DFT results

Formula; Space group; Case; Theory; Result
cubic Pd3Bi2S2; I213, no. 199; Sn at the Bi position, substitution level 1/8; r²SCAN+SOC; density of states within about 0.4 eV of the Fermi energy 0.315 states/eV per atom
tetragonal ScMnSi; P4/nmm, no. 129; -; GGA-PBEsol; "density of states within about 0.4 eV of the Fermi energy 0.807 states/eV per atom; spin polarization P close to the Fermi level -9.97 %; GH 60.98 GPa; polycrystalline Young's modulus (Hill) 156.5 GPa; elastic stiffness c11 160.5 GPa; elastic stiffness c12 117.0 GPa"
monoclinic WInO4; P21/c, no. 14; S at the O position (2-fold site), substitution level 1/16; SOGGA; density of states within about 0.4 eV of the Fermi energy 0.343 states/eV per atom
orthorhombic Ca10InHg5; Cmmm, no. 65; small pair separation; r²SCAN+SOC; density of states within about 0.4 eV of the Fermi energy 0.799 states/eV per atom